Computed values

TiMo2NiSi4 in Pm, -2% uniaxial strain along [100]
functional: r2SCAN+rVV10
electronic density of states near the Fermi level (within about 0.2 eV): 0.445 states/eV per atom